With TASK, we obtain for a Si dangling bond (backed by three C) with As in place of the Si near the interface of nitrided SiO2 on the polar faces of 4H-SiC (0.7 Å into 4H-SiC from interface 1, Si face (0001) of 4H-SiC against nitrided SiO2) (remark: one site in one model; one charge is only metastable; the same calculation in HSE06 missed its lab check) a transition level above valence band of 4H-SiC (+2/+1) of -0.80 eV and a transition level above valence band of 4H-SiC (+1/0) of -0.26 eV.